DFT results

Within OFR2, trigonal MnCo₄Pd (P3m1) is found to have a density of states N(E) averaged over approximately EF ± 0.2 eV of 1.121 states/eV per atom, a spin polarization near the Fermi level of -23.25 % and a largest on-site spin moment of 3.041 Bohr magnetons.